Simulation summary

orthorhombic LaNi2Ga5 [Immm, #71] / r²SCAN / formation energy -0.57 eV/atom
triclinic Mg2ZnCd3Se4Te2 [P1, #1] / sX-LDA / theoretical band gap 1.74 eV
hexagonal Ba3InN3 [P6_3/m, #176] / PBEsol (remark: doubtful: the gap is so narrow that the bands may be inverted) / CBM effective mass 0.23 mₑ
rhombohedral TeSe2 [R-3m, #166] / r2SCANh (remark: doubtful) / theoretical band gap 0.54 eV
Rb3Li2I5 [Immm] / r²SCAN / CBM effective mass 0.32 mₑ
orthorhombic Ta3P5 [Cmcm, #63], (010) in-plane biaxial strain of +1.5% / PET-MAD-S 1.6 (machine-learned potential) / strain energy 4.420 meV/atom / average in-plane stress (σ_xx + σ_yy)/2 (tensile > 0) 2.584 GPa
NbPtCu4 [F-43m], -1.6% biaxial strain in the (110) plane / r²SCAN / cell volume per atom 12.6 Å3/atom
cubic Zr3VRu4 [Im-3m, #229] / PBEsol / cell volume per atom 16.0 Å3/atom